Simulation summary

H-capped Si(111) with H bonded 1:1 to the top-layer Si atoms, surface Si atom (bonded to H and 3 Si, and to Mo of the adsorbate; level with the adsorbate-free surface's top heavy atom) beside reacted MoO2Cl2 (split into Cl2MoO (on H and Si) and O (on Si)), coverage 0.87 × 10¹⁴ cm⁻²; r2SCAN ΔSCF on r2SCAN+rVV10 geometries (remark: its lab check passed, but had no case like this; other products may be lower); BE(Si 2p3/2) relative to E_vac of the surface prior to adsorption (single-line experimental calibration) 104.09 eV; ΔEB(Si 2p3/2) relative to the substrate line 0.10 eV; initial-state contribution to the substrate-referenced silicon 2p3/2 binding-energy shift -0.01 eV; final-state component of the Si 2p3/2 CLS (referenced to the substrate line) 0.11 eV